Computed values

## Pt4Se7Te (P3m1)
DFT-LDA results
average DOS within approximately ±0.4 eV of the Fermi level: 0.305 states/eV per atom

## Al3B2P4As (Cm)
HSE results
theoretical minimum direct band gap: 1.390 eV

## Zr2AuZn (110) (P4/mmm), t_film = 6.6 Å
GGA-PBEsol results
average DOS within approximately ±0.2 eV of the Fermi level: 1.106 states/eV per atom

## Ta5GaB2 (Fmmm), neutral Ga on the Ta site (Ga_Ta) (3-fold site), 32-atom supercell, referenced to the pure elements
DFT-LDA results
remark: doubtful: it includes the strain energy of another functional's geometry
defect formation enthalpy ΔHf: 2.33 eV